DFT results

Task: estimate the r2SCAN result for cubic tungstia (remark: has imaginary modes; without LO-TO splitting).
Answer: highest-frequency Γ mode without LO–TO splitting 575 cm^-1